[DFT (PBEsol)] Li16Nb2P8O (R-3): density = 2.198 g/cm³, mean distance to the nearest neighbour = 2.335 Å, lattice constant a = 7.011 Å, lattice constant c = 29.84 Å, mean distance from Nb to its 4 nearest neighbours = 2.362 Å
[DFT (PBE)] Mg2Zn2Sn3GeO12 (R3): density = 5.827 g/cm³, mean distance to the nearest neighbour = 2.018 Å, lattice constant a = 5.271 Å, lattice constant c = 28.43 Å, mean distance from Sn to its 6 nearest neighbours = 2.101 Å, mean distance from Ge to its 6 nearest neighbours = 1.963 Å
[DFT (PBEsol)] InAl2GaAs3Sb (Cm): density = 4.749 g/cm³, mean distance to the nearest neighbour = 2.500 Å, lattice constant a = 13.82 Å, lattice constant b = 4.170 Å, lattice constant c = 7.206 Å, β of the conventional cell = 99.79 °
[r2SCAN+D3(BJ)] ordered Mo0.5W0.5S3 (P4cc): density = 4.131 g/cm³, mean distance to the nearest neighbour = 2.165 Å, lattice constant a = 5.784 Å, lattice constant c = 11.35 Å, mean distance from W to its 5 nearest neighbours = 2.287 Å, mean distance from Mo to its 5 nearest neighbours = 2.292 Å